Simulation summary

BLYP gives GaAlBSb3 in Cm, #8 a calculated bandgap of 0.00 eV.
GGA-PBEsol predicts that the rubidium vanadium bromide RbVBr6 in C2/m, #12 has an average volume per atom of 32.2 Å^3/atom.
r²SCAN predicts that the barium hafnium vanadium oxide BaHfV2O8 in P-3m1, #164 has a frequency of the lowest Γ-point optical mode (negative values denote imaginary frequencies) of 23.96 1/cm, a relative permittivity εr (electronic contribution, averaged over directions) of 3.616, a mean long-wavelength refractive index of 1.901 and a linear birefringence (e-ray index minus o-ray index) of -0.072.
MACE-MPA-0 (machine-learned potential) gives Cd2Be2S3Se in R3m, #160 (-1.5% [1-100] uniaxial strain) a ΔE vs. the undeformed cell of 0.935 meV atom⁻¹ and a longitudinal stress in uniaxial tension (+) or compression (−) of -0.957 GPa.
r2SCAN50 predicts that Ga4P3Sb in P-43m, #215 has a calculated bandgap of 3.08 eV.
HSE predicts that Al5As2P3 in R3m (-1.5% biaxial strain in the (0001) plane) has a calculated bandgap of 1.79 eV.
MACE-MPA-0 (machine-learned potential) gives the W-Ru-Cu compound WRu2Cu in Cmcm, #63 an average volume per atom of 13.8 Å^3/atom.
HSE gives the Zr-Nb-V compound ZrNbV4 in F-43m, #216 a frequency of the lowest Γ-point optical mode (negative values denote imaginary frequencies) of 161.6 1/cm.
r²SCAN predicts that GaAl3N2Sb2 in Cmm2 has a frequency of the lowest Γ-point optical mode (negative values denote imaginary frequencies) of -94.13 1/cm.
r2SCAN+SOC gives PtGeTe in P213 an average volume per atom of 20.8 Å^3/atom.
optB86b-vdW gives the Nb-W-Al compound Nb2WAl3 in R-3m, #166 an average volume per atom of 16.2 Å^3/atom.
r²SCAN predicts that the chromium nitride Cr3N in P-6m2, #187 (remark: doubtful) has an electronic density of states near the Fermi level (within about 0.2 eV) of 0.813 states/eV per atom, a Fermi-surface average of vF of 2.306 10⁵ m/s, a spin polarisation near the Fermi level of 37.05 % and a highest spin magnetic moment among all atomic sites of 2.528 μ_B.
GGA-PBEsol gives potassium hydrosulfide in Cmcm, #63 an average volume per atom of 21.6 Å^3/atom.
SOGGA predicts that the lithium cobalt tin oxide Li2CoSnO4 in P2/m, #10 has a magnetic moment per atom of 0.38 μB/atom.
PET-OMat-S (machine-learned potential) predicts that YBaCuFeO5 in P4mm, #99 (+1% [001] uniaxial strain) (remark: not the ground state) has an average volume per atom of 13.6 Å^3/atom.
r²SCAN predicts that the magnesium zinc cadmium selenide MgZn5CdSe7 in Cm, #8 (remark: without LO-TO splitting) has a highest optical phonon frequency at Γ of 299 1/cm.